{"compound": "crystalline Si3Ge (P-4m2) with 1.9×10²⁰ cm⁻³ of B impurities at 0.521% Si-site occupancy", "system": "ordered alloy, periodic array of neutral dopants, site next to 4 Si, undoped r2SCAN lattice, site symmetry -42m, no SOC", "method": "r²SCAN", "remark": "not checked against measurements; another form is close in energy, and other methods may prefer it", "band velocity relative to the undoped band's (corrected for the array's band folding, at the Fermi surface)": 1, "spectral weight kept by the unfolded band (at the Fermi surface) [%]": 96, "share of the band on B (at the Fermi surface) [%]": 0.8, "share of the band on the replaced atom before doping (at the Fermi surface) [%]": 0.3}
{"compound": "theta-Al2O3", "system": "complex of an oxygen monovacancy and gallium at the aluminum position, charge +1, spin 1/2, on the Al site with 4 O at a mean 1.77 Å and the O site with 3 Al at a mean 1.83 Å, about Cs symmetry, nucleus: O with 4 Al at 1.85 to 2.00 Å, 4.05 Å from the atom with the most spin", "method": "PBEsol on HSE06 geometries", "remark": "this charge is never the stable one; the sign means little, as η is near 1", "quadrupole coupling eQVzz/h of ¹⁷O [MHz]": -1.76}
{"compound": "bare Pt(111)", "system": "ordered monolayer of the phosphonic acid C10H6F17O3P (R-PO(OH)2 → RPO3* + H2, R = 1H,1H,2H,2H-perfluorodecyl)", "method": "optB88-vdW on rev-vdW-DF2 geometries", "remark": "this kind of calculation missed its lab check", "packing density with the lowest energy per molecule (out of 2.5, 3 and 3.75) [molecules/nm²]": 3.75}
{"compound": "the aqueous cleavage of the B-N bond of B(OH)2-NHBH2 (a cluster model of boron nitride) by water", "system": "3 further explicit waters, in pure water, associative path", "method": "DLPNO-CCSD(T)/CBS//B3LYP-D4 plus ωB97M-V/SMD solvation", "remark": "this method missed its lab check; a structure keeps a stray imaginary mode", "Gibbs energy of the first intermediate relative to the separated reactants (adduct, 25 °C) [kJ/mol]": 46.9}
{"compound": "gas-phase TiCl3[N(Si(CH3)3)2] → TiCl3 + N(Si(CH3)3)2", "system": "hmds: bis(trimethylsilyl)amido", "method": "ωB97M-V//ωB97X-D3(BJ)", "remark": "not checked against measurements", "bond dissociation energy at 0 K [eV]": 3.57}
{"compound": "In on Hf's site near the interface of amorphous HfO2 on amorphous InGaZnO4", "system": "5.7 Å into the amorphous HfO2 from interface 1, at a site bonded to 7 O", "method": "HSE06", "remark": "one site in one model; a metastable level; this method missed its lab check; includes rebonding", "vertical level above valence band of amorphous InGaZnO4 (charge 0 to -1) [eV]": 3.01, "relaxation energy after the vertical transition (charge 0 to -1) [eV]": 1.89, "mass-weighted displacement ΔQ between the charge states (0/-1) [amu^½ Å]": 6.4}
{"compound": "MgO", "space_group": "Fm-3m", "system": "N on O's site next to Sc on Mg's site, charge 0, C4v symmetry, local vibrational mode: the only one, mainly a stretch of Sc-N", "method": "PBEsol at r²SCAN's lattice", "remark": "its lab check passed, but had no case like this", "harmonic wavenumber [cm-1]": 732}
{"compound": "rutile-structured TiO2 with Sb-for-Ti and N-for-O substitutions (1 and 1, respectively, per 16-f.u. supercell)", "system": "most favourable arrangement found, vanishing stress tensor, Fmm2, reference rutile cell axes with a ≤ b", "method": "LDA", "remark": "not checked against measurements; functionals disagree on whether it's polar; undoped rutile TiO2 comes out much too soft; includes local shifts around the defects", "mean polar displacement of Ti along a [Å]": 0.009, "mean polar displacement of Ti along b [Å]": 0.009, "mean polar displacement of Ti along c [Å]": 0.000}